DFT results

Calculations on a two-dimensional (2D) nanosheet of BrRhTe [#11] (2 layers) with r2SCAN+rVV10 yield an ionization energy of 6.01 eV.
With vdW-DF2, we obtain for the (110) surface of MnRhSb [F-43m] (4.2 Å film) (remark: doubtful: it includes the strain energy of another functional's geometry) a surface energy σ of 0.87 J m-2.